Compound; Space group; Case; Functional; Remark; Effective mass of electrons [m_0]
Cu2InAlO4; P-3m1; -; rSCAN; -; 0.55
Rb3CuO2; P21/c; -; PBEsol; -; 0.72
CdTeMoO6; P-42_1m; -; rev-vdW-DF2; -; 1.55
aluminum orthoarsenate; I-4; -; PBE; -; 0.64
LaBiAl2O6; P4_2/mcm; pressurized to 4 GPa; r²SCAN; -; 0.49
PbGe3S4; Cm; -; PBE; -; 0.22
Zr3HfO8; Pmmm; -; LAK; -; 0.94
tetragonal PbTiO3; P4mm; -1.5% uniaxial strain along [001]; PBE; doubtful: it relaxed to a cell whose proportions differ from the given one's by over 8%; 0.94
LuYSi2O7; C2/c; -; mBJ; -; 2.10
La2YAl3O9; Cmmm; -; PBE; -; 0.53
Y2InGa3N6; P31m; -; r²SCAN+rVV10; -; 0.18
HgZn3Te4; P3m1; -1.5% biaxial strain in the (11-20) plane; PBEsol; -; 0.05
In8Te2Se5S; Pm; -; PBE+D3(BJ); doubtful: the gap is so narrow that the bands may be inverted; 0.07
CaTi2O5; Pmmn; -; PBE; doubtful; 1.26
SnSiO4; Pmma; at 1.5 GPa; PBE; -; 0.51
Mg2Cd4S3Se3; P3m1; at 8 GPa; r²SCAN; -; 0.19